Formula  Symmetry  Case  Theory  Remark  Result
tetragonal Ba3Pd4Au4  I-42m  neutral Pd vacancy, 33-atom supercell  v2-sregTM  doubtful: the average over energy may be far from the value at the Fermi level itself, and can even change the other way  density of states within about 0.4 eV of the Fermi level 0.237 states/eV per atom
NaY2AgSe4  P2/m  Mg substituting for Ag, 1 in 4  LDA  doubtful: it includes the strain energy of another functional's geometry  substitution energy -1.42 eV
NaIO3  Pnma  -  HSEsol  -  theoretical band gap 5.17 eV
tetragonal Y2Pt3AuAl4  P-4m2  neutral Al vacancy (site 1 of 3), 30-atom supercell  HSE  -  density of states within about 0.4 eV of the Fermi level 0.461 states/eV per atom
CsCl-type PtAl  -  -  GGA-PBEsol  -  volume 14.4 Å³ per atom
trigonal ZrTi3C2  P-3m1  neutral Zr vacancy, 36-atom simulation cell, with respect to the elemental phases  r²SCAN  -  formation energy 4.84 eV
orthorhombic Cd2Hg2STe3  Pmm2  As dopant on a Te site (site 1 of 3), substitution level 1/12  HSE  doubtful: it includes the strain energy of another functional's geometry  substitution energy 1.53 eV
rhombohedral CsRb2Ag3AsP  R3m  -  PET-OMat-S (machine-learned potential)  -  volume 31.9 Å³ per atom
Ni2P2O7  C2/m  -  N12  not the ground state  theoretical widest gap near the Fermi level 0.741 eV; theoretical gap between filled and empty levels 0.741 eV
rhombohedral LaRuPd2Al4  R-3m  neutral Al antisite on the Ru site, 32-atom supercell  GGA-PBEsol  -  density of states within about 0.4 eV of the Fermi level 0.452 states/eV per atom
tetragonal Pd5SnTe2  I4/mmm  free-standing 2D crystal, number of layers: 1  optB88-vdW  doubtful  work function 4.32 eV
Y3Au2Ag3  P-62m  (10-10) surface, 12.8 Å film  HSE  -  work function 3.45 eV